DFT results

Task: estimate the r²SCAN result for an O atom (neighbours Ga at 1.86 Å (which has 4 O), In at 2.08 Å (4 O), In at 2.12 Å (5 O); 2.5 Å from the defect) at an O vacancy (charge +1; the missing O was bonded to 1 In and 2 Zn; nearest metals Zn at 2.0 Å, In at 2.2 Å, Zn at 2.9 Å, Ga at 3.1 Å and Ga at 3.3 Å) in InGaZnO4 (amorphous, low density, 5.24 g/cm³) (remark: a learned potential made the glass; it may ionize in a larger cell; this form is never the stable one in HSE06).
Answer: local s spin magnetization inside the PAW sphere 0.012 electrons and atomic p spin population (PAW sphere) 0.028 electrons

Q: What does r²SCAN give for an O atom (neighbours Zn at 2.03 Å (which has 4 O), In at 2.10 Å (5 O), In at 2.13 Å (6 O), Zn at 2.19 Å (5 O); H at 2.18 Å; 2.18 Å from the defect) at interstitial H (charge 0; as H on metal; nearest metals Zn at 1.9 Å, Zn at 2.8 Å, Zn at 3.0 Å, In at 3.0 Å and In at 3.1 Å) in amorphous In-Zn oxide (In:Zn = 5:1) (remark: a learned potential made the glass; this form is never the stable one in HSE06)?
A: The local s spin magnetization inside the PAW sphere is 0.009 electrons and the atomic p spin population (PAW sphere) is 0.115 electrons.

Task: estimate the HSE06 on r2SCAN geometries result for an O atom (neighbours Zn at 1.85 Å (which has 3 O), In at 2.07 Å (4 O), In at 2.17 Å (6 O); 3.17 Å from the defect) at an O vacancy (charge +1; the missing O was bonded to 1 In, 1 Ga and 1 Zn; nearest metals Ga at 1.6 Å, In at 2.3 Å, Zn at 2.6 Å, Ga at 3.4 Å and Zn at 3.5 Å) in amorphous In-Ga-Zn-O (In:Ga:Zn = 2:1:1) (remark: a learned potential made the glass; this form is never the stable one in HSE06).
Answer: local s spin magnetization inside the PAW sphere 0.005 electrons and atomic p spin population (PAW sphere) 0.066 electrons

Q: What does r²SCAN give for an O atom (neighbours Ga at 1.81 Å (which has 3 O), Ga at 2.07 Å (5 O), In at 2.16 Å (5 O), Zn at 2.34 Å (5 O); 3.1 Å from the defect) at an O vacancy (charge +1; the missing O was bonded to 2 Ga and 1 Zn; nearest metals Ga at 1.6 Å, Ga at 1.8 Å, Zn at 2.5 Å, Ga at 3.4 Å and Zn at 3.5 Å) in amorphous In-Ga-Zn-O (In:Ga:Zn = 1:3:6) (remark: a learned potential made the glass; this form is never the stable one in HSE06)?
A: The local s spin magnetization inside the PAW sphere is 0.002 electrons and the atomic p spin population (PAW sphere) is 0.068 electrons.

Task: estimate the LAK on r2SCAN geometries result for a Ga atom (neighbours O at 1.82, 1.83 and 1.83 Å; nearest metal Ga at 2.61 Å; 4.83 Å from the defect) with the most spin in its sphere at an O vacancy holding one H (charge 0; as H on metal; the missing O was bonded to 3 Ga; nearest metals Ga at 1.7 Å, Ga at 1.8 Å, Ga at 2.4 Å, Ga at 3.0 Å and Ga at 3.2 Å) in Ga2O3 in the amorphous phase (remark: a learned potential made the glass; this form is never the stable one in HSE06).
Answer: local s spin magnetization inside the PAW sphere 0.061 electrons, atomic p spin population (PAW sphere) 0.094 electrons and local d spin magnetization in the PAW sphere 0.013 electrons

Q: What does HSE06 on r2SCAN geometries give for an In atom (neighbours O at 2.06, 2.09, 2.16, 2.17, 2.27 and 2.29 Å; nearest metal Ga at 2.92 Å; 6.08 Å from the defect) at an O vacancy holding one H (charge 0; as H on metal; the missing O was bonded to 3 Ga; nearest metals Ga at 1.8 Å, Ga at 2.1 Å, Ga at 2.3 Å, Ga at 3.2 Å and Ga at 3.3 Å) in amorphous In-Ga mixed oxide with a molar In-to-Ga ratio of 1:5 (remark: a learned potential made the glass; it may ionize in a larger cell; this form is never the stable one in HSE06)?
A: The local s spin magnetization inside the PAW sphere is 0.002 electrons, the atomic p spin population (PAW sphere) is 0.000 electrons and the local d spin magnetization in the PAW sphere is 0.000 electrons.

Task: estimate the r²SCAN result for a Zn atom (neighbours O at 1.92, 1.94, 2.03 and 2.40 Å; nearest metal Ga at 2.94 Å; 2.0 Å from the defect) at an O vacancy (charge +1; the missing O was bonded to 1 In, 2 Ga and 1 Zn; nearest metals Ga at 1.7 Å, Zn at 2.0 Å, Ga at 2.3 Å, In at 2.4 Å and Ga at 3.5 Å) in amorphous In-Ga-Zn oxide (In:Ga:Zn = 1:4:1) (remark: a learned potential made the glass; this form is never the stable one in HSE06).
Answer: local s spin magnetization inside the PAW sphere 0.017 electrons, atomic p spin population (PAW sphere) 0.032 electrons and local d spin magnetization in the PAW sphere 0.016 electrons

Task: estimate the r²SCAN result for an In atom (neighbours O at 2.05, 2.05, 2.07 and 2.16 Å; nearest metal Ga at 3.15 Å; 2.72 Å from the defect) at an O vacancy (charge +1; the missing O was bonded to 2 In and 1 Ga; nearest metals Ga at 1.9 Å, In at 2.7 Å, Ga at 3.0 Å, Ga at 3.2 Å and In at 3.2 Å) in amorphous In-Ga mixed oxide with a molar In-to-Ga ratio of 1:2 (remark: a learned potential made the glass; it may ionize in a larger cell; this form is never the stable one in HSE06).
Answer: local s spin magnetization inside the PAW sphere 0.002 electrons, atomic p spin population (PAW sphere) 0.000 electrons and local d spin magnetization in the PAW sphere 0.000 electrons